formula	space group	system	method	remark	result
In2TiF6	C2/m, No. 12	S substitutional on F (site 1 of 2), sublattice concentration 1/18	vdW-DF-C09	doubtful	total magnetic moment per cell 0.938 Bohr magnetons
CuAu-ordered copper indium sulfide	-	Ni substitutional on In, sublattice concentration 1/8	BEEF-vdW	doubtful: the moment doesn't fit the electron count, so bands are partly filled on this k-mesh	total magnetic moment per cell 1.901 Bohr magnetons; max. atomic spin moment m_s 1.042 Bohr magnetons
RbFeS2	Immm, No. 71	Ni substitutional on Fe, sublattice concentration 1/8	MS0	-	total magnetic moment per cell 2.002 Bohr magnetons; max. atomic spin moment m_s 3.324 Bohr magnetons
rock-salt CaO	Fm-3m	In substituting for Ca, 1 in 27	LDA	-	total magnetic moment per cell 0.986 Bohr magnetons; max. atomic spin moment m_s 0.289 Bohr magnetons
SnSb2Te4	R-3m, No. 166	W substitutional on Sb, sublattice concentration 1/8	r2SCAN+rVV10	-	total magnetic moment per cell 3 Bohr magnetons; max. atomic spin moment m_s 2.009 Bohr magnetons
MgGa2Se2Te2	P1, No. 1	neutral vacant Ga site (site 1 of 2), cell size N_atoms = 35	PBEsol	-	total magnetic moment per cell 1 Bohr magnetons; max. atomic spin moment m_s 0.275 Bohr magnetons
LiTaCoGa	F-43m, No. 216	Mo substitutional on Ta, sublattice concentration 1/8	LDA	doubtful: the moment doesn't fit the electron count, so bands are partly filled on this k-mesh	total magnetic moment per cell 0.512 Bohr magnetons; max. atomic spin moment m_s 0.173 Bohr magnetons
ScBr3	-	Te substituting for Br in a sheet, 1 in 24	r2SCAN	-	total magnetic moment per cell 1 Bohr magnetons; max. atomic spin moment m_s 0.596 Bohr magnetons
Hf3Sn2S5Se5	P3m1, No. 156	neutral vacant Se site (site 3 of 5), cell size N_atoms = 45	r2SCAN+rVV10	doubtful: the moment doesn't fit the electron count, so bands are partly filled on this k-mesh	total magnetic moment per cell 1.813 Bohr magnetons; max. atomic spin moment m_s 0.263 Bohr magnetons
K3GeSe3	C2/m, No. 12	neutral F interstitial, cell size N_atoms = 28	LDA	doubtful	total magnetic moment per cell 0.000 Bohr magnetons; max. atomic spin moment m_s 0.000 Bohr magnetons
AuAgC4N4	P2/c, No. 13	Se substitutional on N (site 2 of 2), sublattice concentration 1/16	AM05	-	total magnetic moment per cell 1 Bohr magnetons; max. atomic spin moment m_s 0.220 Bohr magnetons
zinc telluride (ZnTe)	Pmmn, No. 59	In substitutional on Zn (site 1 of 2), sublattice concentration 1/12	TM	doubtful	total magnetic moment per cell 0.222 Bohr magnetons; max. atomic spin moment m_s 0.044 Bohr magnetons
NaCrSe2	P-3m1, No. 164	neutral vacant Se site, cell size N_atoms = 36	PBEsol	-	total magnetic moment per cell 29 Bohr magnetons; max. atomic spin moment m_s 3.251 Bohr magnetons
In2GaAl3Sb6	P-4m2	neutral Al interstitial, 24-atom cell	WC	doubtful	total magnetic moment per cell 0.234 Bohr magnetons; max. atomic spin moment m_s 0.062 Bohr magnetons
Ir4Cu3O12	Im-3, No. 204	Mn substitutional on Cu, sublattice concentration 1/6	PBEsol	-	total magnetic moment per cell 1.575 Bohr magnetons; max. atomic spin moment m_s 3.179 Bohr magnetons
CaWO4	I41/a	Zr substituting for Ca, 25% Zr	PBEsol+SOC	doubtful: the moment doesn't fit the electron count, so bands are partly filled on this k-mesh	total magnetic moment per cell 1.172 Bohr magnetons; max. atomic spin moment m_s 0.622 Bohr magnetons; magnitude of the largest atomic orbital magnetic moment 0.031 Bohr magnetons
KLaTi2O6	P4/mmm, No. 123	N substitutional on O (site 2 of 3), 8.33% N doping	PBEsol	-	total magnetic moment per cell 1.001 Bohr magnetons; max. atomic spin moment m_s 0.453 Bohr magnetons
Al7PAs6	R3m, No. 160	neutral vacant As site (site 4 of 6), cell size N_atoms = 42	PBEsol	doubtful: the moment doesn't fit the electron count, so bands are partly filled on this k-mesh	total magnetic moment per cell 0.754 Bohr magnetons; max. atomic spin moment m_s 0.060 Bohr magnetons
BeAg2GeS4	I-4	Bi substituting for Ge, 1 in 4	r2SCAN	-	total magnetic moment per cell 1 Bohr magnetons; max. atomic spin moment m_s 0.130 Bohr magnetons
InAl5Sb6	Pm, No. 6	neutral vacant In site, cell size N_atoms = 48	LDA	doubtful	total magnetic moment per cell 0.000 Bohr magnetons; max. atomic spin moment m_s 0.000 Bohr magnetons
Ba2WO5	Pnma, No. 62	Rb substitutional on Ba (site 1 of 2), sublattice concentration 1/8	PBEsol	-	total magnetic moment per cell 1 Bohr magnetons; max. atomic spin moment m_s 0.152 Bohr magnetons
AgAlSiS4	I-4, No. 82	Pb substitutional on Al, sublattice concentration 1/5	PBEsol	-	total magnetic moment per cell 0.997 Bohr magnetons; max. atomic spin moment m_s 0.112 Bohr magnetons
Mo2STe3	P-6m2	neutral Mo-on-Te antisite (site 3 of 3), 36-atom cell	r2SCAN+rVV10	doubtful: the moment doesn't fit the electron count, so bands are partly filled on this k-mesh	total magnetic moment per cell 1.375 Bohr magnetons; max. atomic spin moment m_s 0.907 Bohr magnetons
In4Al3As6Sb	Cm	Pb substituting for In (site 1 of 4), 1 in 12	HISS	doubtful	total magnetic moment per cell 0.500 Bohr magnetons; max. atomic spin moment m_s 0.072 Bohr magnetons
post-perovskite sodium zinc fluoride	Cmcm, No. 63	neutral Zn antisite on the Na site, cell size N_atoms = 30	PBEsol	doubtful	total magnetic moment per cell 0.408 Bohr magnetons; max. atomic spin moment m_s 0.148 Bohr magnetons
magnesium orthosilicate (Mg2SiO4)	P-3m1, No. 164	Co substitutional on Si, sublattice concentration 1/6	PBEsol	-	total magnetic moment per cell 5 Bohr magnetons; max. atomic spin moment m_s 2.893 Bohr magnetons
Sc7CoBr12	R-3, No. 148	Hf substitutional on Sc (next to 5 Br and 1 Co), 14.3% Hf doping	LDA	-	total magnetic moment per cell 0.999 Bohr magnetons; max. atomic spin moment m_s 0.474 Bohr magnetons
ScGe2TaO8	I-4	neutral Ge vacancy (site 2 of 2), 24-atom cell	LDA	-	total magnetic moment per cell 3.998 Bohr magnetons; max. atomic spin moment m_s 0.607 Bohr magnetons
chalcopyrite magnesium silicon phosphide	-	Sb substitutional on Mg, sublattice concentration 1/16	BEEF-vdW	doubtful: the moment doesn't fit the electron count, so bands are partly filled on this k-mesh	total magnetic moment per cell 0.748 Bohr magnetons; max. atomic spin moment m_s 0.128 Bohr magnetons
BaScAsO5	C2/c, No. 15	neutral vacant Sc site, cell size N_atoms = 32	PBEsol	-	total magnetic moment per cell 3 Bohr magnetons; max. atomic spin moment m_s 0.809 Bohr magnetons
bismuth oxyselenide (Bi2O2Se)	I4/mmm, No. 139	Re substitutional on Bi, sublattice concentration 1/18	PBEsol	-	total magnetic moment per cell 1.926 Bohr magnetons
K2CrOF5	C2/c, No. 15	neutral vacant K site, cell size N_atoms = 36	PBEsol	-	total magnetic moment per cell 3 Bohr magnetons; max. atomic spin moment m_s 0.668 Bohr magnetons